Calculated properties

| Crystal | Space group | Case | Functional | Remark | Result |
|---|---|---|---|---|---|
| ilmenite NiTiO3 | R-3 | Mo substituting for Ni, 1 in 8 | r2SCAN meta-GGA | not the ground state | net spin moment of the cell 16 μB |
| CsAlTe₃ | No. 14 | barium replacing cesium, 1 out of 8 | DFT (PBEsol) | - | net spin moment of the cell 1 μB; largest spin moment on one atom 0.239 μB |